Computed values

| Compound | Symmetry | Theory | Shear modulus [GPa] | E [GPa] |
|---|---|---|---|---|
| orthorhombic PdHfO₄ | Pnc2 | r2SCAN | 74 | 197 |
| tetragonal ordered Mg₀.₅Hg₀.₅Te | I4̄2d | r2SCAN+rVV10 | 13 | 35 |
| monoclinic Ge₂Si₂O₇ | P2₁ | r2SCAN | 34 | 57 |
| thortveitite-type indium digermanate | C2/m | r2SCAN | 54 | 144 |
| Be3Ga8GeSi2B2As16 | P1 | r2SCAN | 58 | 141 |
| orthorhombic Hf₅ZnB₈ | Pmma | r2SCAN | 195 | 450 |
| Hf3V3BeGe2 | P-62m | PBEsol | 102 | 252 |
| V5CuB6 | Pmmn | r2SCAN | 213 | 505 |
| Ti7C3 | R-3m | r2SCAN | 69 | 178 |
| ZnGa2GeP4 | P-42m | r2SCAN | 57 | 139 |
| hexagonal Ti₂Ta₅V₂Ge₃C₆ | P6₃/mmc | r2SCAN | 118 | 301 |
| rhombohedral Sr₂Cd₂SbAsF₂ | R3m | r2SCAN+rVV10 | 27 | 69 |